Compound; Symmetry; Case; Method; Remark; Result
As1 Mg1 Pt5; P4/mmm; -; r2SCAN+D3(BJ); -; electronic DOS in a window of about ±0.2 eV centered on the Fermi energy 0.392 states/eV per atom
ordered Mg3Ga0.5Al0.5; Amm2; -; r2SCAN+rVV10; doubtful; electronic DOS in a window of about ±0.2 eV centered on the Fermi energy 0.451 states/eV per atom
ZrFeRhGa; F-43m; -; DFT-PBEsol; -; "electronic DOS in a window of about ±0.2 eV centered on the Fermi energy 0.158 states/eV per atom; average Fermi velocity 2.880 10⁵ m/s; Hill shear modulus 90.59 GPa; polycrystalline Young's modulus (Hill) 235.8 GPa; elastic stiffness constant C11 312.6 GPa; elastic stiffness constant C12 141.0 GPa"
Zr2Cu2Ag2InAl; P-4m2; -; WC; -; electronic DOS in a window of about ±0.2 eV centered on the Fermi energy 0.360 states/eV per atom
TiReS3Se; P3m1; -; HSE06+D3(BJ); -; "electronic DOS in a window of about ±0.2 eV centered on the Fermi energy 0.341 states/eV per atom; spin polarization around the Fermi energy 83.33 %; maximum local spin moment 0.583 μ_B"
dhcp palladium; -; -; LAK; -; "electronic DOS in a window of about ±0.2 eV centered on the Fermi energy 2.302 states/eV per atom; average Fermi velocity 2.133 10⁵ m/s"
Ca1 Lu2 N1 Sb1; P4/mmm; -; DFT-HSE06; -; electronic DOS in a window of about ±0.2 eV centered on the Fermi energy 0.633 states/eV per atom
Ga1 V1 Zr1; I4/mmm; fixed ZrVSn cell; DFT-HSE06; -; electronic DOS in a window of about ±0.2 eV centered on the Fermi energy 0.753 states/eV per atom
Ir1 Mo1 Nb1 Zr1; F-43m; -; TM; -; "electronic DOS in a window of about ±0.2 eV centered on the Fermi energy 0.429 states/eV per atom; average Fermi velocity 3.638 10⁵ m/s"
AuAg3; P63/mmc; -; TASK; -; electronic DOS in a window of about ±0.2 eV centered on the Fermi energy 0.254 states/eV per atom
Ga5 Hf1 Zr2; I4mm; -; DFT-HSE06; -; electronic DOS in a window of about ±0.2 eV centered on the Fermi energy 0.385 states/eV per atom
F6 Pd1 Pt1; R-3; +0.5% [0001] uniaxial strain; DFT-PBEsol; -; "electronic DOS in a window of about ±0.2 eV centered on the Fermi energy 1.165 states/eV per atom; strain energy Es 0.029 meV/atom; uniaxial stress (+ tensile, − compressive) 0.187 GPa"
N2 Sc2 Zr1; R-3m; -; MS0; -; electronic DOS in a window of about ±0.2 eV centered on the Fermi energy 0.426 states/eV per atom
ordered LaAl1.5Ga0.5; Pmm2; fixed La2Al3Si cell; HISS; doubtful; electronic DOS in a window of about ±0.2 eV centered on the Fermi energy 0.451 states/eV per atom
Al1 Ga1 N2 Y6; Fm-3m; applied [110]–[001] shear of +2.25%; DFT-r2SCAN; -; "electronic DOS in a window of about ±0.2 eV centered on the Fermi energy 0.384 states/eV per atom; strain energy Es 2.321 meV/atom; shear stress τ 1.533 GPa"
Al2 La1 Sb1; P4/mmm; fixed LaSn2Sb cell; DFT-r2SCAN; -; "electronic DOS in a window of about ±0.2 eV centered on the Fermi energy 0.564 states/eV per atom; average Fermi velocity 7.132 10⁵ m/s"
Ca2Rh3Pd; R-3m; on the lattice of Ca2Rh3Ni; MGGAC; -; electronic DOS in a window of about ±0.2 eV centered on the Fermi energy 0.600 states/eV per atom
Bi2 Ga3 In1 P2; Amm2; -; DFT-HSE06; -; "electronic DOS in a window of about ±0.2 eV centered on the Fermi energy 0.014 states/eV per atom; Hill shear modulus 31.64 GPa; polycrystalline Young's modulus (Hill) 79.86 GPa; Hill-averaged Poisson ratio 0.262; polycrystalline longitudinal sound velocity 3.991 km s⁻¹; speed of sound (shear waves, polycrystal) 2.267 km s⁻¹"
Cr1 Cu2 O2; P-3m1; -; DFT-r2SCAN; not the ground state; "electronic DOS in a window of about ±0.2 eV centered on the Fermi energy 0.305 states/eV per atom; spin polarization around the Fermi energy 71.16 %; maximum local spin moment 2.459 μ_B"
Rh3 Sn1; P63/mmc; fixed Ni3Sn cell; DFT (LDA); doubtful; electronic DOS in a window of about ±0.2 eV centered on the Fermi energy 0.701 states/eV per atom
C2 In1 Se1 Zr4; P-6m2; -; DFT-HSE06; -; electronic DOS in a window of about ±0.2 eV centered on the Fermi energy 0.160 states/eV per atom
NbTa3Si2; Fmm2; -; DFT-PBEsol; -; "electronic DOS in a window of about ±0.2 eV centered on the Fermi energy 0.591 states/eV per atom; Hill shear modulus 114.7 GPa; polycrystalline Young's modulus (Hill) 293.4 GPa; directionally averaged resistivity–mean free path product 18.64 10⁻¹⁶ Ω m²; Hill-averaged Poisson ratio 0.280; polycrystalline longitudinal sound velocity 5.571 km s⁻¹"
Al1 Bi1 La1 O6 Ru1; R3; -; WC; -; "electronic DOS in a window of about ±0.2 eV centered on the Fermi energy 0.445 states/eV per atom; spin polarization around the Fermi energy -87.29 %; maximum local spin moment 0.552 μ_B"
Al1 Sn1 Ti6; P4/mmm; -; DFT-PBEsol; -; "electronic DOS in a window of about ±0.2 eV centered on the Fermi energy 1.082 states/eV per atom; Hill shear modulus 62.31 GPa; polycrystalline Young's modulus (Hill) 159.6 GPa; elastic stiffness constant C11 164.1 GPa; elastic stiffness constant C12 103.6 GPa; elastic stiffness constant C13 95.73 GPa"